Crystal  Space group  Case  Theory  Remark  Result
wurtzite AlN  P63mc  Pd on Al's site, charge -2, spin 1/2, about Cs symmetry, nucleus: Al with 4 N at 1.81 to 1.91 Å, 3.2 Å from the atom with the most spin  r²SCAN on HSE06 geometries  the isotropic part lacks core polarization  isotropic hyperfine parameter a for ²⁷Al 3.06 MHz; ²⁷Al dipolar hyperfine coupling b (A∥ = a_iso + 2b) 0.50 MHz
α-GaN  -  (Sn(Ga)–F(N)) defect complex, minimum-energy configuration at every charge state  DD-r²SCAN  not checked against measurements  Ω_rel for q = +1 with EF at the valence-band maximum 10.8 Å^3; relaxation volume of the defect with charge +1, electron chemical potential at the CBM 16.9 Å^3; strain derivative of the defect formation energy, dE_f/dε, for biaxial tension in the (001) plane, q = +1, EF at the VBM -253 meV/%; minimum ∂E_form/∂ε over orientations, uniaxial tension along [100] with lateral relaxation, charge state +1, Fermi level at Ev -97 meV/%; maximum strain derivative of the defect formation energy over orientations, uniaxial tension along [100], charge state +1, Fermi level at the VBM -62 meV/%
an extra Al atom in amorphous GeSe  -  Fermi level at mid-gap  r²SCAN  not checked against measurements; a learned potential made the glass  stable charge state q 1 e
monoclinic ZrO2  P21/c  Ba(Zr), charge -1, spin 1/2, about C1 symmetry, nucleus: Zr with 7 O at 2.01 to 2.74 Å, 2.74 Å from the atom with the most spin  PBEsol on HSE06 geometries  this charge is never the stable one; the isotropic part is numerically unsure by about 3 MHz; the isotropic part lacks core polarization  ⁹¹Zr isotropic hyperfine coupling constant 7.67 MHz
a-GaZnO (Ga:Zn = 1:1)  -  O atom (bonded to 2 Ga and 2 Zn; 3.16 Å from the defect) at an O vacancy holding two H (charge +2; as one H on metal and a hydroxyl; the missing O was bonded to 2 Ga and 1 Zn; nearest metals Ga at 1.5 Å, Zn at 2.4 Å, Ga at 2.5 Å, Zn at 3.1 Å and Zn at 3.3 Å)  r²SCAN  such values missed their lab check; a learned potential made the glass  ¹⁷O QCC (C_Q) -2.84 MHz; EFG asymmetry parameter η 0.28
a-GaZnO (Ga:Zn = 2:1)  -  Ga atom (bonded to 4 O; 2.52 Å from the defect) at an O vacancy (charge 0; the missing O was bonded to 2 Ga and 1 Zn; nearest metals Ga at 1.6 Å, Zn at 1.8 Å, Ga at 2.3 Å, Ga at 2.5 Å and Zn at 3.4 Å)  LAK on r²SCAN geometries  such values missed their lab check; a learned potential made the glass  ⁷¹Ga quadrupolar coupling constant C_Q 14.3 MHz
low-density non-crystalline InGaZnO4 (mass density 5.53 g/cm³)  -  mean spectrum of 8 random O atoms, pristine structure from quench run 7, 1 eV line broadening, absolute energy scale set by the measured peak of ZnO  LAK with a full core hole on r²SCAN geometries  not checked against measurements; a learned potential made the glass  peak photoabsorption cross section in the single-peaked O K-edge spectrum 0.97 Mb
an O vacancy near the interface of amorphous SiO2 on β-Ga2O3(-201)  -  3.8 Å into the β-Ga2O3 from interface 2, at a site bonded to 3 Ga  TASK  one site in one model; the same calculation in HSE06 missed its lab check  Fermi-level position of the +2/0 charge-state crossover above the β-Ga2O3 VBM 2.03 eV
Si2H6* scission to SiH3SiH2* + H* on Si-terminated IrSi (011) (axis convention b < a < c) precovered by 8.9 Cl nm⁻²  -  1.57 nm² surface supercell  harmonic transition-state theory on RPBE//rev-vdW-DF2  the reactant is unbound in this method, so this means little  log10 of the forward rate coefficient in s⁻¹ at 200 °C -9.6; log10 of the forward rate coefficient in s⁻¹ at 300 °C -6.2; log10 of the forward rate coefficient in s⁻¹ at 400 °C -3.8
argutite (GeO2)  -  (Si(Ge)–As(Ge)) defect complex, charge 0, spin 1/2, about C2v symmetry, nucleus: O with 3 Ge at 1.88 to 1.90 Å, 4.34 Å from the atom with the most spin, mean of 2 alike  r²SCAN on HSE06 geometries  this charge is never the stable one  eQV_zz/h at the ¹⁷O nucleus 7.86 MHz; spin density integrated over the atom's Voronoi cell 0.009 electrons
gas-phase abstraction MoH2(EtCp)2 + CH3 → MoH(EtCp)2 + CH4  -  -  r²SCAN-D4//ωB97X-D3(BJ)  the same calculation in ωB97M-V missed its lab check on activation energies  Δ‡H at 298 K (doublet PES, referenced to separated reactants) -0.8 kJ/mol
GaAs  F-43m  ordered alloy with Mn on 1 of 8 Ga sites, neutral Ga7MnAs8 cell of symmetry F-43m, in shear on (111) along [11-2], other stresses relaxed  r²SCAN  -  ΔV/V0 at shear strain γ = 21% -1.2 %; ΔV/V0 at shear strain γ = 24.5% -1.7 %; ΔV/V0 at shear strain γ = 28% -2.2 %; ΔV/V0 at shear strain γ = 31.5% -2.9 %; ΔV/V0 at shear strain γ = 33.3% -3.4 %; ΔV/V0 at shear strain γ = 35% -3.9 %